Computed values

## H6 K1 Rh1 Sr1 (space group F4̄3m, #216), point defect Ru(Rh), 1 in 8
r2SCAN results
remark: doubtful: the run may have ended in a false, metastable or unconverged electronic or spin state
substitution energy: 2.22 eV

## K2HgCl4 (space group C2/m), (010) surface, 6.2 Å film
WC results
ionization energy: 5.29 eV

## Ag5 Ca1 In1 (space group I4̄m2, #119), point defect V(Ca)⁰, 28-atom cell, from the pure elements
PBEsol results
defect formation energy: 2.46 eV

## SrS₃ (strontium trisulfide) (space group Aea2, #41), (100) surface, 16.9 Å film
HSE06 results
mean nearest-neighbour distance: 2.297 Å
slab thickness between the outermost nuclei: 15.80 Å
smallest interatomic separation: 2.067 Å

## Rh3 Ru1, (100) slab, about 8 Å thick
v2-sregTM results
density of electronic states g(E) within roughly 0.2 eV on either side of the Fermi level: 1.682 states/eV per atom

## Nb3W2Mo2 (space group R-3m), (10-11) surface, 11.5 Å film
HISS results
density of electronic states g(E) within roughly 0.2 eV on either side of the Fermi level: 0.645 states/eV per atom

## Al2 Se4 Te1 (space group I4/m, #87), (101) surface, 9.7 Å film
PBEsol results
surface energy σ: 0.36 J m-2

## Cu1 O8 W2 Y1 (space group P1̄, #2)
PBEsol results
median energy of optical transitions: 5.945 eV